Calculations on a surface Hf atom (bonded to 6 O, and to N of the adsorbate; 0.8 Å below the adsorbate-free surface's top heavy atom; one of 2 alike) beside intact adsorbed Ta(NMe2)5 on clean monoclinic HfO2(-111) surface (coverage 0.76 per nm²) with PBEsol ΔSCF on r2SCAN+rVV10 geometries (remark: its lab check passed, but had no case like this; partly dissociated, with a bond stretched by over 18%; its calibration, in a metal, may not carry over; less sure for a transition metal in a compound) yield a binding energy Eb of the hafnium 4f7/2 level with respect to the vacuum level of the surface without adsorbates (calibrated to one measured line) of 21.12 eV.